Computed values

Crystal & Case & Theory & Remark & Interlayer shear mode of rigid layers [cm-1] & Interlayer breathing mode of rigid layers [cm-1] \\
\hline
parallel-stacked bilayer CdBr$_2$ in the AbC BcA configuration & stacking written from the bottom layer up, anion sites capitalized & optB86b-vdW & not checked against measurements & 12.7 & 25.9 \\
AbbA CbbC-stacked GaSe-type In$_2$SSe bilayer, upper layer S-In-In-Se and lower layer Se-In-In-S from the bottom & stacking written from the bottom layer up, anion sites capitalized & rev-vdW-DF2 & not checked against measurements & 16.1 & 23.7 \\